Calculated properties

[DFT-r2SCAN] Al substituting for Ti at the Σ3 (112)[1-10] symmetric tilt grain boundary in rock-salt TiN, lowest-energy site, one solute atom per 0.88 nm²: r_min(Al–N) measured from the solute = 1.94 Å, r_min(Al–Ti) measured from the solute = 2.47 Å, net Bader charge of the Al solute = 2.29 e, atomic volume of the Al solute (Voronoi) = 9.8 Å3